Q: What does r2SCAN+D3(BJ) give for Cd substituting for In in a sheet of InTe (1 in 18) (remark: doubtful: it includes the strain energy of another functional's geometry)?
A: The substitution energy is 0.9 eV.

Task: estimate the DFT (PBEsol) result for a neutral In-on-Li antisite in tetragonal InLiO (space group #123) (24-atom cell).
Answer: mean outward shift of the defect site's first shell of neighbours 0.020 Å and largest shift of a host atom 0.084 Å

Q: What does DFT-LDA give for monoclinic Cs3KSe6 (space group #8)?
A: The formation energy is -0.8 eV per atom.

Task: estimate the DFT (PBE) result for a neutral Zr-on-Ti antisite (site 1 of 2) in rhombohedral Zr2Ti3N5 (space group #166) (40-atom cell).
Answer: density of states within about 0.4 eV of the Fermi level 0.383 states/eV per atom

Task: estimate the DFT (PBEsol) result for the (010) surface of Ta2VC3 (space group C2/c) (9.3 Å film).
Answer: density of states within about 0.2 eV of the Fermi level 0.427 states/eV per atom

Task: estimate the DFT-LDA result for the (100) surface plane of orthorhombic PtPdGeSi (space group #31) (5.4 Å film).
Answer: density of states within about 0.2 eV of the Fermi level 0.489 states/eV per atom

Task: estimate the DFT (PBE) result for the (001) surface plane of HfGa2-type TiAl2 (6.0 Å film).
Answer: density of states within about 0.2 eV of the Fermi level 0.426 states/eV per atom

Task: estimate the SevenNet-l3i5 (machine-learned potential) result for a two-dimensional crystal of monoclinic HfZrS3Te (space group #8) (1 layer) (remark: doubtful: it includes the strain energy of another functional's geometry).
Answer: formation energy -1.4 eV per atom